α-Al2O3 [R-3c], Zn on Al's site next to interstitial H, charge +2, spin 1, about C1 symmetry, nucleus: O with 3 Al at 1.91 to 2.00 Å, with the most spin; HSE06; p contribution to the site's PAW-sphere spin magnetisation 0.657 electrons
monoclinic HfO2 [P21/c], Ba on Hf's site next to interstitial Cu, charge +1, spin 1, about C1 symmetry, nucleus: O with 1 O at 2.04 Å and 4 Hf at 2.14 to 2.75 Å, 4.88 Å from the atom with the most spin; HSE06; p contribution to the site's PAW-sphere spin magnetisation 0.443 electrons